{"compound": "Ge2BiSbS2Te3", "space_group": "Cm", "method": "r2SCAN+rVV10", "remark": "doubtful: it includes the strain energy of another functional's geometry", "alloy formation enthalpy from the R3m parent compounds Ge2Bi2S2Te3 and Ge2Sb2S2Te3 [meV atom⁻¹]": -1.021}
{"compound": "Ge4Bi3SbS4Te6", "space_group": "Cm", "method": "r2SCAN+rVV10", "remark": "doubtful: it includes the strain energy of another functional's geometry", "alloy formation enthalpy from the R3m parent compounds Ge2Bi2S2Te3 and Ge2Sb2S2Te3 [meV atom⁻¹]": -2.715}